Calculated properties

With GGA-PBE, we obtain for a N dopant on an O site (site 1 of 2) in BaSrZr$_2$O$_6$ (space group I$\bar{4}$2m, #121) (8.33% N) a unit-cell edge length a of 5.886 Å, a c of 8.563 Å, a ⟨d⟩ from the doped site to its 2 NNs of 2.171 Å and a relative change in mean atomic volume of 0.895 %.

Calculations on tellurium-site arsenic in In4TeSeS2 (space group R3m, #160) (1/4 substitution) with PBE+D3(BJ) yield a unit-cell edge length a of 3.984 Å, a c of 49.84 Å, a ⟨d⟩ from the doped site to its 3 NNs of 2.648 Å and a relative change in mean atomic volume of -1.678 %.

Calculations on a two-dimensional crystal of InSbSe$_3$ with GGA-PBEsol yield a unit-cell edge length a of 3.960 Å, a cell parameter along the b axis of 6.860 Å and a height difference Δz between the highest and lowest atoms of 6.689 Å.

With GGA-PBEsol, we obtain for CaCoNiP$_2$ (space group I$\bar{4}$m2, #119) a unit-cell edge length a of 3.825 Å, a c of 9.328 Å, a density of 5.345 g/cm3, a mean distance to the closest neighbouring atom of 2.379 Å and a shortest nearest-neighbor distance of 2.237 Å.

Calculations on Ta$_3$AlC$_2$ (space group P6$_3$/mmc, #194) with GGA-PBEsol yield a unit-cell edge length a of 3.076 Å and a c of 19.14 Å. Experiment gives it a = 3.09, c = 19.15 Å (MAX phase).

Calculations on indium(II) selenide (space group Cm, #8) with PBE+D3(BJ) yield a unit-cell edge length a of 6.995 Å, a cell parameter along the b axis of 4.041 Å, a c of 8.619 Å, a density of 5.487 g/cm3, a mean distance to the closest neighbouring atom of 2.662 Å and an avg. distance from In to its 4 NNs of 2.695 Å. As measured, InSe (rhombohedral, R3m) has a density of 5.53 g/cm³.

With GGA-PBEsol, we obtain for a Na dopant on a Li site (site 1 of 2) in Li$_2$ScInO$_4$ (space group I$\bar{4}$m2, #119) (1 in 8) a unit-cell edge length a of 4.258 Å, a c of 9.403 Å, a ⟨d⟩ from the doped site to its 4 NNs of 2.245 Å and a relative change in mean atomic volume of 1.782 %.

With r²SCAN, we obtain for a Te dopant on an As site in zinc-blende boron monoarsenide (3.7% Te) a unit-cell edge length a of 4.805 Å, a ⟨d⟩ from the doped site to its 4 NNs of 2.223 Å and a relative change in mean atomic volume of 1.130 %.